Computed values

2H-MoTe2 (P63/mmc) with F on 2.08% of the Te sites (5.4×10²⁰ cm⁻³), bulk layered crystal, periodic array of neutral dopants, at the undoped r2SCAN+rVV10 lattice, site symmetry m | r²SCAN+rVV10 (remark: not checked against measurements; another form is close in energy, and other methods may prefer it) | average distance from F to its nearest neighbors: 2.392 Å | min. NN distance of F: 2.177 Å | maximum F–ligand bond length: 2.821 Å | displacement of the F atom from its ideal lattice site: 0.69 Å | total moment μ_tot per dopant: 1 Bohr magnetons | average bond length of the replaced host atom before doping: 2.722 Å